Crystal, Case, Theory, Remark, Result
"amorphous mixed oxide of indium, gallium and zinc in the atomic proportions 3:1:1", "O atom (bonded to 1 In and 3 Zn at 2.01 to 2.13 Å), defect-free quenched configuration #8", r2SCAN with semicore states, such values missed their lab check; a learned potential made the glass, quadrupole coupling C_Q of ¹⁷O 3.64 MHz
"Si0.5Ge0.5(100) with Si–OH and Ge–H on every dimer, alternating between the two sides of the row", "etch step (*Ge)2(*GeH)Si(OH) + HF(g) → (*Ge)(*GeH)SiF(OH) + *GeH (HF breaking the Si-Ge back bond), Si site, starting coordination 1 O (1.66 Å) + 3 Ge (2.38, 2.39, 2.46 Å), rupture of the 2.38 Å bond, lateral cell area 1.22 nm²", RPBE//r2SCAN+rVV10, r2SCAN+rVV10 missed its lab check on barriers; one random arrangement of the alloy, activation barrier (from the adsorbed state) 1.74 eV; transition-state energy (relative to the separated reactants) 1.40 eV; reverse barrier 1.54 eV
wurtzite ZnO with Al on 8.33% of the cation sites and compensating vacancies on 4.17% of the cation sites, "stress-free, one quasi-random Zn42Al4O48 cell, uniform polarization reversal through the layered hexagonal structure", DFT-LDA, the same calculation in r2SCAN+rVV10 missed its lab check; real films switch at far lower fields, intrinsic coercive field from the path's steepest slope (forward) 17.6 MV/cm; intrinsic coercive field from the path's steepest slope (backward) 16.4 MV/cm
interstitial O at the 104° (2 -3 5)/(-1 0 -1) asymmetric grain boundary in MnP-type NiSi, "stability rank 80 (of 156 sites, from the most stable down) by ML interatomic potential, 0.79 solute atoms per nm² of area", DFT (PBEsol), not checked against measurements; may depend on the cell's size, segregation energy from its most stable site in bulk NiSi (negative if bound) -0.21 eV